PET-OMat-S (machine-learned potential) predicts that hexagonal cesium monoantimonide (CsSb) (space group #194) has an enthalpy of formation of 0.36 eV per atom.
PET-MAD-S 1.6+D3(BJ) (machine-learned potential) gives orthorhombic MgZnH2F2 (space group #65) an enthalpy of formation of -1.67 eV per atom.
MACE-MPA-0+D3(BJ) (machine-learned potential) gives monoclinic Pb3ZrTi2O9 (space group #6) an enthalpy of formation of -2.55 eV per atom.
PBE+U predicts that orthorhombic EuPdCd (space group #62) has an enthalpy of formation of -0.59 eV per atom.
SevenNet-l3i5+D3(BJ) (machine-learned potential) predicts that monoclinic ordered MoS1.25Se0.75 (space group #6) (Pm site ordering, fraction of unlike pairs = 55%) has an enthalpy of formation of -0.88 eV per atom.
PBE+D3(BJ) predicts that tetragonal K4HI3 (space group #123) (remark: doubtful: it includes the strain energy of another functional's geometry) has an enthalpy of formation of -1.31 eV per atom.
GGA-PBEsol predicts that orthorhombic Cu2AgF4 (space group #65) (remark: doubtful: it includes the strain energy of another functional's geometry) has an enthalpy of formation of -1.08 eV per atom.
PBE+D3(BJ) predicts that orthorhombic NbMo2WS8 (space group #44) has an enthalpy of formation of -1.03 eV per atom.
GGA-PBEsol predicts that cubic SZO has an enthalpy of formation of -3.32 eV per atom. When SrZrO3 (Pnma) is measured, the formation enthalpy is -1767.3 kJ/mol (298 K).
RPBE gives orthorhombic ScPb2SbO6 (space group #44) (remark: doubtful: it includes the strain energy of another functional's geometry) an enthalpy of formation of -1.70 eV per atom.
BLYP gives Nb2VRe (space group P2/m) (remark: doubtful: it includes the strain energy of another functional's geometry) an enthalpy of formation of -0.10 eV per atom.
MACE-MPA-0+D3(BJ) (machine-learned potential) gives rhombohedral AgAlPt3O8 (space group #160) an enthalpy of formation of -0.93 eV per atom.
r²SCAN gives trigonal ordered AlTe0.5Se0.5 (space group #156) (remark: doubtful: it includes the strain energy of another functional's geometry) an enthalpy of formation of -0.62 eV per atom.
GGA-PBE predicts that tetragonal La2Pd3IrGa4 (space group #99) has an enthalpy of formation of -0.80 eV per atom.
GGA-PBE predicts that orthorhombic GeSi2S6 (space group #21) has an enthalpy of formation of -0.30 eV per atom.
GGA-PBEsol gives monoclinic tantalum diphosphide (TaP2) (space group #12) an enthalpy of formation of -0.77 eV per atom.